Computed values

crystal	system	theory	remark	result
amorphous SiO2 with 4.1 OH per nm²	reaction O-H* + Hf(NMe2)4 → O-Hf(NMe2)3* + HNMe2 (Hf(NMe2)4 = tetrakis(dimethylamido)hafnium) at a full inhibitor layer of bis(dimethylamino)dimethylsilane (bound by SiMe2(NMe2)2 + H* → SiC4H12N* + C2H7N; 2.1 per nm²), less one molecule per cell,, 1.45 nm² cell, gas at 10 Pa	transition-state theory on ωB97M-V//r2SCAN+rVV10	not checked against measurements; from a constrained structure, not a true saddle; one patch of a glass that a learned potential made; the reference layer relaxed to a lower form; the slab has a lower form; with estimated vibrations	log10 of the site-normalized net reaction rate in s⁻¹ at 150 °C, with competing channels neglected 2.4; log10 of the site-normalized net reaction rate in s⁻¹ at 250 °C, with competing channels neglected 0.9; log10 of the site-normalized net reaction rate in s⁻¹ at 350 °C, with competing channels neglected -0.1
bare Ru(0001)	reaction HfCl4 → HfCl3* + Cl* at a full inhibitor layer of C6H6 (bound by C6H6 → C6H6*; 2.5 per nm²), less one molecule per cell,, 1.57 nm² cell, gas at 10 Pa	transition-state theory on rev-vdW-DF2//r2SCAN+rVV10	not checked against measurements; no saddle was found; the inhibitors move aside, over an unknown barrier; the product can fall back, so it assumes a further step that takes 1 s; the products lie above the transition state; with estimated vibrations	log10 of the site-normalized net reaction rate in s⁻¹ at 150 °C, with competing channels neglected -4.4; log10 of the site-normalized net reaction rate in s⁻¹ at 250 °C, with competing channels neglected -3.6; log10 of the site-normalized net reaction rate in s⁻¹ at 350 °C, with competing channels neglected -3.0
bare W(110)	reaction Hf(MeCp)2Me(OMe) → Hf(MeCp)2(OMe)* + Me* (Hf(MeCp)2Me(OMe) = methoxo(methyl)bis(methylcyclopentadienyl)hafnium) at a full inhibitor layer of butylphosphonic acid (bound by BuPO3H2 → PC4H10O3* + ½ H2; 5.4 per nm²), 1.48 nm² cell, gas at 10 Pa	transition-state theory on rev-vdW-DF2//r2SCAN+rVV10	not checked against measurements; a surface atom is drawn up, over an unknown barrier; from a constrained structure, not a true saddle; its electronic state is in doubt; the final products' energy is unknown; the inhibitors move aside, over an unknown barrier; with estimated vibrations	log10 of the site-normalized net reaction rate in s⁻¹ at 150 °C, with competing channels neglected -141.7; log10 of the site-normalized net reaction rate in s⁻¹ at 250 °C, with competing channels neglected -115.6; log10 of the site-normalized net reaction rate in s⁻¹ at 350 °C, with competing channels neglected -97.8
β-Si3N4(0001) surface with OH and NH densities of 6.0 and 6.0 nm⁻², respectively	reaction O-[C4H12NSi]* + Hf(NMe2)4 → O-Hf(NMe2)3* + [C4H12NSi]NMe2 (Hf(NMe2)4 = tetrakis(dimethylamido)hafnium) at a full inhibitor layer of bis(dimethylamino)dimethylsilane (bound by SiMe2(NMe2)2 + H* → SiC4H12N* + C2H7N; 2.0 per nm²), less one molecule per cell,, 1.50 nm² supercell, gas pressure 10 Pa	transition-state theory on rev-vdW-DF2//r2SCAN+rVV10	not checked against measurements; a structure isn't fully relaxed; an upper limit; from a constrained structure, not a true saddle; the final products' energy is unknown; the slab has a lower form; the true top may be higher; with estimated vibrations	log10 of the site-normalized net reaction rate in s⁻¹ at 150 °C, with competing channels neglected -15.5; log10 of the site-normalized net reaction rate in s⁻¹ at 250 °C, with competing channels neglected -13.3; log10 of the site-normalized net reaction rate in s⁻¹ at 350 °C, with competing channels neglected -11.8
amorphous HfO2 with 6.7 OH per 100 Å² of surface	reaction O-H* + MoOF4 → O-MoOF3* + HF, 1.19 nm² supercell, gas pressure 10 Pa	transition-state theory on optB88-vdW//r2SCAN+rVV10	r2SCAN+rVV10 missed its lab check on sticking probabilities; includes a rearrangement of the surface; one patch of a glass that a learned potential made; the adsorbed molecule has a nearly broken bond; the products lie above the transition state; the saddle covers only part of the step	log10 of the site-normalized net reaction rate in s⁻¹ at 150 °C, with competing channels neglected -0.6; log10 of the site-normalized net reaction rate in s⁻¹ at 250 °C, with competing channels neglected 2.8; log10 of the site-normalized net reaction rate in s⁻¹ at 350 °C, with competing channels neglected 4.1; log10 of the site-normalized net reaction rate in s⁻¹ at 450 °C, with competing channels neglected 4.2
amorphous Al2O3 with 7.2 OH per 100 Å² of surface	reaction O-[C3H9Si]* + MoCl5 → O-MoCl4* + [C3H9Si]Cl at a full inhibitor layer of (dimethylamino)trimethylsilane (bound by SiMe3(NMe2) + H* → SiC3H9* + C2H7N; 2.7 per nm²), 1.11 nm² supercell, gas pressure 10 Pa	transition-state theory on HSE06-D3(BJ)//r2SCAN+rVV10	not checked against measurements; one patch of a glass that a learned potential made; the slab has a lower form; with estimated vibrations	log10 of the site-normalized net reaction rate in s⁻¹ at 250 °C, with competing channels neglected -8.6; log10 of the site-normalized net reaction rate in s⁻¹ at 400 °C, with competing channels neglected -7.1; log10 of the site-normalized net reaction rate in s⁻¹ at 550 °C, with competing channels neglected -6.1